With PBEsol, with the gap widened to HSE06's, we obtain for BSe in P$\bar{3}$m1, no. 164 (carriers: electrons) an ε$_∞$ (scissor-corrected to the HSE06 gap) of 6.7 and an ε$_{static}$ (E$_g$ widened to the HSE06 value) of 6.9.